Sc2Zn5Sn (Cmcm) / DFT (r2SCAN) / ⟨q_Bader⟩(Sc): 1.53 e / ⟨q_Bader⟩(Zn): -0.39 e / ⟨q_Bader⟩(Sn): -1.14 e
PdAgZn₁₄ (P4/mmm) / DFT (r2SCAN) / ⟨q_Bader⟩(Pd): -0.62 e / ⟨q_Bader⟩(Ag): -0.34 e / ⟨q_Bader⟩(Zn): 0.07 e